{"compound": "Y2NiMnO6", "space_group": "P21/c", "system": "(10-1) surface, ending in O over O and O", "method": "r2SCAN+U", "surface formation energy [J/m²]": 1.67}
{"compound": "CaSn2F6", "space_group": "P-1", "system": "(001) facet, F-terminated, with Sn beneath", "method": "r2SCAN+rVV10", "surface formation energy [J/m²]": 0.18}
{"compound": "PbTaS2", "space_group": "P63/mmc", "system": "(10-11) surface, ending in half a plane of Pb over S", "method": "DFT-r2SCAN", "surface formation energy [J/m²]": 1.07}
{"compound": "Rh3Si4", "space_group": "Pnma", "system": "(001) surface, ending in Si over Rh", "method": "DFT-r2SCAN", "surface formation energy [J/m²]": 1.83}
{"compound": "Fe3Ge", "space_group": "Fm-3m", "system": "(110) facet, Fe3Ge-terminated, with Fe3Ge beneath", "method": "DFT-r2SCAN", "surface formation energy [J/m²]": 1.70}
{"compound": "Ag3SnSe2S2", "space_group": "C2", "system": "(100) surface, ending in half a plane of Ag over Se", "method": "r2SCAN+rVV10", "surface formation energy [J/m²]": 0.43}
{"compound": "Mg3Fe4V6O24", "space_group": "P-1", "system": "(010) surface, ending in O (out of FeO3) over FeO2 (out of FeO3) and V", "method": "r2SCAN+U", "surface formation energy [J/m²]": 0.64}
{"compound": "CuSi64", "space_group": "R-3m", "system": "(01-12) facet, terminated by 16 Si, with 16 Si and Cu beneath", "method": "DFT-r2SCAN", "surface formation energy [J/m²]": 1.62}
{"compound": "YMoB4", "space_group": "Pbam", "system": "(010) facet, B-terminated, with B and Y beneath", "method": "DFT-r2SCAN", "surface formation energy [J/m²]": 2.77}
{"compound": "WNiP2", "space_group": "P63/mmc", "system": "(10-14) surface, ending in P over P and W2Ni2", "method": "DFT-r2SCAN", "surface formation energy [J/m²]": 1.62}
{"compound": "NaPt3B", "space_group": "P6/mmm", "system": "(0001) facet, terminated by half a plane of Na, with 3 Pt beneath", "method": "DFT-r2SCAN", "surface formation energy [J/m²]": 1.35}
{"compound": "La2Ni3Ru", "space_group": "R-3m", "system": "(10-11) facet, terminated by half a plane of Ni, with La beneath", "method": "DFT-r2SCAN", "surface formation energy [J/m²]": 1.24}
{"compound": "LiEu2(CN2)Br3", "space_group": "Fd-3m", "system": "(100) facet, terminated by half a plane of Br, with Br beneath", "method": "DFT-r2SCAN", "surface formation energy [J/m²]": 0.42}
{"compound": "MgZnO2", "space_group": "P3m1", "system": "(11-20) surface, ending in MgZnO2 over MgZnO2", "method": "DFT-r2SCAN", "surface formation energy [J/m²]": 1.28}
{"compound": "manganese mononitride (MnN)", "space_group": "Pmmn", "system": "(001) facet, Mn-terminated, with N beneath", "method": "DFT-r2SCAN", "surface formation energy [J/m²]": 1.16}
{"compound": "Al2SnS4", "space_group": "Cccm", "system": "(010) surface, ending in half a plane of Sn over S", "method": "DFT-r2SCAN", "surface formation energy [J/m²]": 0.12}